Computed values

At the DFT (r2SCAN) level, ZrHfSc2N4 (P2/m, #10) shows an average Bader charge of Sc of 1.79 e, an average Bader charge of Hf of 2.17 e, an average Bader charge of Zr of 2.07 e and an average Bader charge of N of -1.95 e.

According to DFT (r2SCAN), Na8K3Cs (P3m1, #156) has a computed energy gap of 0.00 eV.

At the r²SCAN+rVV10 level, RbSrPS4 (P21/m) shows an average Bader charge of Rb of 0.84 e, an average Bader charge of Sr of 1.56 e, an average Bader charge of P of 1.61 e and an average Bader charge of S of -1.00 e.

At the DFT (r2SCAN) level, SnIn3Au2 (R3m, #160) shows a mean imaginary part of the interband dielectric function from 800 to 2500 nm of 31.

According to DFT (r2SCAN), AlGa2Pt4Ca (R-3m, #166) has an unscreened plasma energy of the conduction electrons of 5.76 eV, a minimum unscreened plasma energy over polarizations of 4.45 eV, a position of the lowest plasmon resonance of 12.97 eV, a localised surface plasmon Q factor (−ε_1/ε_2) for 633 nm light of 0.47, a percentage of solar radiation absorbed by an opaque slab of 34 % and a T_vis of a 10 nm film of 29 %.

At the DFT (r2SCAN) level, Tl2PdF8 (C2/m) shows a max. atomic-sphere spin moment m_s of 1.34 Bohr magnetons.

At the DFT (r2SCAN) level, Ga2ZnRu2 (P4/mbm, #127) shows an occupation n_4p per Ga atom of 2.1 and a DOS-weighted average of E − E_F over occupied Ga 4p states of -3.73 eV.

According to DFT (r2SCAN), Al2Ag2MgCa (P-3m1, #164) (remark: metallic, and in good metals electrons carry most of the heat) has a Pugh's ratio B/G of 1.75, a longitudinal wave speed c_L of 4.80 km/s, a v_t of 2.74 km/s, an average acoustic velocity of 3.04 km/s, a Debye temperature θ_D of 328 K and a minimum lattice thermal conductivity of 0.75 W/m-K.

According to DFT (r2SCAN), Ir2TaZr (Amm2, #38) has a Drude plasma energy ħΩ_p of 4.35 eV, an rms Fermi velocity ⟨v_F²⟩^(1/2) of 4.74 ×10⁵ m/s, a λ × ρ_0 of 13.3 ×10⁻¹⁶ Ω m², a min. plasma freq. of 2.98 eV, a plasma frequency along the direction where it is highest of 5.34 eV and a ρ × λ (best axis) of 9.22 ×10⁻¹⁶ Ω m².

According to DFT (r2SCAN), barium fluoride (BaF2) (P-62m, #189) has a formation enthalpy of -4.16 eV per atom. Experiment gives BaF2 (Fm-3m) a formation enthalpy of -1207.1 kJ/mol (298 K).

According to r²SCAN+rVV10, Ba2SrGeO (P4/mmm) has an imaginary part of the interband dielectric function at 0.5 eV of 13, an imaginary part of the interband dielectric function at 0.75 eV of 11, an imaginary part of the interband dielectric function at 1 eV of 11, an imaginary part of the interband dielectric function at 1.25 eV of 11, an imaginary part of the interband dielectric function at 1.5 eV of 11 and an imaginary part of the interband dielectric function at 2 eV of 10.

According to DFT (r2SCAN), Ca2Pd4As3 (I-4m2) (remark: metallic, and in good metals electrons carry most of the heat) has a Pugh's ratio B/G of 3.95, a longitudinal wave speed c_L of 4.38 km/s, a v_t of 1.91 km/s, an average acoustic velocity of 2.15 km/s, a Debye temperature θ_D of 237 K and a minimum lattice thermal conductivity of 0.62 W/m-K.

At the DFT (r2SCAN) level, Zn4WTa (F-43m, #216) shows an occupation n_5d per Ta atom of 4.5, a DOS-weighted average of E − E_F over occupied Ta 5d states of -2.09 eV, an occupation n_5d per W atom of 5.5, a DOS-weighted average of E − E_F over occupied W 5d states of -1.84 eV, an occupation n_3d per Zn atom of 9.9 and a DOS-weighted average of E − E_F over occupied Zn 3d states of -7.68 eV.

According to r²SCAN+rVV10, Bi4Te5Se (C2/m) has a percentage of solar radiation absorbed by an opaque slab of 45 %, a T_vis of a 10 nm film of 17 %, a bandwidth of hyperbolic dispersion of 0.00 eV and a mean imaginary part of the interband dielectric function from 800 to 2500 nm of 22.

At the r²SCAN+rVV10 level, NiY3Te (C2/m, #12) shows a ⟨V_Bader⟩(Y) of 20.8 Å3, a ⟨V_Bader⟩(Ni) of 25.9 Å3 and a ⟨V_Bader⟩(Te) of 40.0 Å3.

At the DFT (r2SCAN) level, Rh4Mn3Hf (Im-3m, #229) shows a magnetization of 1.34 T and a spin polarization of the density of states at the Fermi level of 58 %.